First-principles data

formula  symmetry  system  functional  result
PbPt10Si  Pmmm, No. 47  -  hybrid DFT (HSE06)  E_f -0.2 eV atom⁻¹
Cs4Li3AgTi2Te8  C2  -1% biaxial strain in the (001) plane  PET-OMat-S (machine-learned potential)  energy relative to the unstrained structure 0.651 meV atom⁻¹; avg. in-plane stress (+ = tension) -0.268 GPa